DFT results

formula & system & theory & remark & principal ¹¹⁵In hyperfine coupling constant of smallest magnitude [MHz] & indium-115 hyperfine tensor eigenvalue with the second-largest absolute value [MHz] & ¹¹⁵In hyperfine A-tensor eigenvalue with the largest absolute value [MHz] \\
\hline
zinc-blende indium monophosphide & indium-site arsenic (As_{In}), charge +1, spin 1/2, about Td symmetry, nucleus: In with 4 P at 2.55 to 2.61 Å, 2.61 Å from the atom with the most spin, mean of 12 alike & hybrid DFT (HSE06) & the isotropic part lacks core polarization & -7.72 & -11.5 & -13.4 \\